{"compound": "Ca2Zn2In", "space_group": "Immm", "method": "PET-MAD-S 1.6 (machine-learned potential)", "bulk modulus B [GPa]": 41}
{"compound": "tetragonal ordered Sc0.25Ga0.5Al0.25N", "space_group": "I-4, #82", "method": "MACE-MPA-0 (machine-learned potential)", "bulk modulus B [GPa]": 159}
{"compound": "tetragonal Au2Cu2InSn", "space_group": "I4mm, #107", "method": "HISS", "bulk modulus B [GPa]": 103}
{"compound": "cubic Mg2Sc6O", "space_group": "Fm-3m, #225", "method": "HSEsol", "bulk modulus B [GPa]": 68}